First-principles data

Task: estimate the r2SCAN result for the Va_Ag^{×} defect (13-fold site) in hexagonal Ag2Sn (space group No. 189) (calculated in a cell of 27 atoms).
Answer: N(E) within ~0.4 eV of EF 0.308 states/eV per atom

Task: estimate the PBEsol result for the Ti_Pd^{×} defect in tetragonal Ti3CoPd2 (space group No. 123) (calculated in a cell of 24 atoms).
Answer: N(E) within ~0.4 eV of EF 1.236 states/eV per atom and maximum atom-resolved spin moment 0.000 μB

Q: What does HSEsol give for Mg substituting for Si (site 1 of 2) in Pt2Si (space group P31m) (1 in 9)?
A: The N(E) within ~0.4 eV of EF is 0.218 states/eV per atom.

Q: What does PBEsol give for the Va_Sr^{×} defect in orthorhombic Sr2In3 (space group No. 43) (calculated in a cell of 30 atoms)?
A: The N(E) within ~0.4 eV of EF is 0.627 states/eV per atom.

Task: estimate the HSE06 result for a neutral Ga-on-Co antisite in BaCoGa4 (space group Pmma) (24-atom cell).
Answer: N(E) within ~0.4 eV of EF 0.273 states/eV per atom

Task: estimate the LDA result for the Au_Pt defect in orthorhombic Zr4PtGa3 (space group No. 25) (site fraction 1/4).
Answer: N(E) within ~0.4 eV of EF 0.742 states/eV per atom

Q: What does PBEsol give for triclinic HfTi5N5 (space group No. 2)?
A: The N(E) within ~0.4 eV of EF is 0.464 states/eV per atom.

Task: estimate the r2SCAN+SOC result for Hf substituting for Ca in CaY2InN (space group P4/mmm) (25% Hf).
Answer: N(E) within ~0.4 eV of EF 0.310 states/eV per atom